Computed values

| compound | space group | system | method | remark | axial ⁹¹Zr hyperfine coupling b (A∥ = a + 2b) [MHz] |
|---|---|---|---|---|---|
| monoclinic O₂Zr | No. 14 | substitutional C impurity at the O site complexed with a substitutional Mg impurity at the Zr site (CO–MgZr), charge -1, spin 1/2, on the O site with 3 Zr at a mean 2.09 Å, about C1 symmetry, nucleus: Zr with 6 O at 2.10 to 2.29 Å and 1 C at 2.38 Å, 2.38 Å from the atom with the most spin | r²SCAN on HSE06 geometries | this charge is never the stable one; the isotropic part lacks core polarization; in a test radical the isotropic part was over 25% off the all-electron value | -9.41 |